Computed values

According to HSE06, a Ge-centred dangling bond with Si₂Ge back-bonds near the SiO₂/Si₀.₅Ge₀.₅(001) interface with Si₀.₅Ge₀.₅ at its own relaxed lattice constant (0.5 Å into the Si0.5Ge0.5 from interface 2, total charge 0, reaction: Ge-H + H2O → Ge-OH + H2) (remark: one path at one site in one model; the products have a lower arrangement; not checked against measurements) has an energy of the reaction end point, taking the isolated charge-neutral passivated site plus H₂O(g) as zero of 1.10 eV.
At the r²SCAN+rVV10 level, a Si dangling bond back-bonded to three O atoms near the SiO₂/Si(001) interface (3.1 Å into the amorphous SiO2 from interface 1, total charge 0, reaction: Si-Cl + H2O → Si-OH + HCl) (remark: one path at one site in one model; the products have a lower arrangement; not checked against measurements) shows an energy of the reaction end point, taking the isolated charge-neutral passivated site plus H₂O(g) as zero of -0.57 eV.